r2SCAN predicts that AgMo6Se4S4 [P1] has an ωp of 1.30 eV, an RMS Fermi velocity of 1.59 ×10⁵ m/s, a bulk resistivity × electron mean free path of 50.5 ×10⁻¹⁶ Ω m², a ħω_p,min of 1.12 eV, an ωp,max of 1.50 eV and a product of bulk resistivity and mean free path (ρ0λ) along the optimal axis of 38.4 ×10⁻¹⁶ Ω m². r2SCAN gives BaSrIn2 [Pmm2] an ωp of 3.66 eV, an RMS Fermi velocity of 6.38 ×10⁵ m/s, a bulk resistivity × electron mean free path of 24.6 ×10⁻¹⁶ Ω m², a ħω_p,min of 2.43 eV, an ωp,max of 5.22 eV and a product of bulk resistivity and mean free path (ρ0λ) along the optimal axis of 12.7 ×10⁻¹⁶ Ω m². r2SCAN predicts that Ni5Rh5Ir2 [C2/m] has an ωp of 4.15 eV, an RMS Fermi velocity of 2.55 ×10⁵ m/s, a bulk resistivity × electron mean free path of 8.24 ×10⁻¹⁶ Ω m², a ħω_p,min of 3.39 eV, an ωp,max of 4.50 eV and a product of bulk resistivity and mean free path (ρ0λ) along the optimal axis of 7.06 ×10⁻¹⁶ Ω m². r2SCAN predicts that SrAgZnGe2 [I-4m2] has an ωp of 4.64 eV, an RMS Fermi velocity of 8.91 ×10⁵ m/s, a bulk resistivity × electron mean free path of 20.8 ×10⁻¹⁶ Ω m², a ħω_p,min of 4.32 eV, an ωp,max of 4.79 eV and a product of bulk resistivity and mean free path (ρ0λ) along the optimal axis of 20.0 ×10⁻¹⁶ Ω m². r2SCAN gives CaRhAl11 [C2/m] an ωp of 5.66 eV, an RMS Fermi velocity of 7.75 ×10⁵ m/s, a bulk resistivity × electron mean free path of 12.8 ×10⁻¹⁶ Ω m², a ħω_p,min of 4.44 eV, an ωp,max of 6.73 eV and a product of bulk resistivity and mean free path (ρ0λ) along the optimal axis of 9.26 ×10⁻¹⁶ Ω m². r2SCAN+rVV10 gives Y4BiAs2Se [P2/m] an ωp of 3.60 eV, an RMS Fermi velocity of 7.31 ×10⁵ m/s, a bulk resistivity × electron mean free path of 27.9 ×10⁻¹⁶ Ω m², a ħω_p,min of 3.47 eV, an ωp,max of 3.68 eV and a product of bulk resistivity and mean free path (ρ0λ) along the optimal axis of 27.1 ×10⁻¹⁶ Ω m². r2SCAN predicts that Hf4NiAuP2 [Pm] has an ωp of 2.93 eV, an RMS Fermi velocity of 3.17 ×10⁵ m/s, a bulk resistivity × electron mean free path of 20.4 ×10⁻¹⁶ Ω m², a ħω_p,min of 1.67 eV, an ωp,max of 4.34 eV and a product of bulk resistivity and mean free path (ρ0λ) along the optimal axis of 9.87 ×10⁻¹⁶ Ω m². r2SCAN gives LaIrGa [P63/mmc] an ωp of 4.57 eV, an RMS Fermi velocity of 5.19 ×10⁵ m/s, a bulk resistivity × electron mean free path of 13.3 ×10⁻¹⁶ Ω m², a ħω_p,min of 4.51 eV, an ωp,max of 4.69 eV and a product of bulk resistivity and mean free path (ρ0λ) along the optimal axis of 11.9 ×10⁻¹⁶ Ω m².